When TaI2Br2 in Immm is calculated with r²SCAN+rVV10, the dNN(Ta–Br) is 2.47 angstrom and the dNN(Ta–I) is 2.75 angstrom.
When Li2AtBr in #156 is calculated with r²SCAN+rVV10, the dNN(Li–Br) is 2.49 angstrom and the dNN(Li–At) is 2.78 angstrom.
We ran r²SCAN+rVV10 on C16H12CuN4O4 in #15 and found that its dNN(N–H) is 1.02 angstrom, its dNN(C–H) is 1.08 angstrom, its dNN(C–O) is 1.25 angstrom, its dNN(C–N) is 1.34 angstrom, its dNN(C–C) is 1.37 angstrom and its dNN(Cu–O) is 1.99 angstrom.
When Ca2Ag2Zn in P4/mbm is calculated with r²SCAN, the dNN(Ag–Ag) is 2.78 angstrom, the dNN(Ag–Zn) is 2.93 angstrom and the dNN(Ca–Ag) is 2.97 angstrom.